| Formula | Space group | Functional | Result |
|---|---|---|---|
| cubic PbInPt | F4̄3m | r²SCAN | volume 23.7 Å³/atom |
| triclinic Nb₄La₁₁TlO₂₈ | P1 | HSE | theoretical band gap 4.39 eV |
| NaZrPd6 | I4/mmm | r²SCAN | volume 15.9 Å³/atom |
| Sb2TeSe3 | P21/m | HSE | theoretical least direct gap 0.53 eV; theoretical band gap with spin-orbit coupling 0.39 eV |
| (1 1 0)-oriented orthorhombic VBiPb₂O₆ surface | Cmc2₁ | r²SCAN | ionization energy 6.09 eV |
| rhombohedral Hf₈PdGe₄Te₈ | R3̄m | r2SCAN, quasi-harmonic to first order | mean linear thermal expansion at 300 K by r2SCAN 11.4 10⁻⁶/K; mean linear thermal expansion from 300 to 1000 K by r2SCAN 11.7 10⁻⁶/K; mean Grüneisen parameter at 300 K by r2SCAN 1.20; thermal pressure coefficient at 300 K by r2SCAN 1.93 MPa/K |
| Sr3Mn2O8 | R-3m | r2SCAN+rVV10 | shear modulus 44 GPa; Young's modulus 114 GPa |
| monoclinic SnZn₆Cu₁₂Si₅Te₁₂S₁₂ | C2 | r2SCANh | volume 22.2 Å³/atom |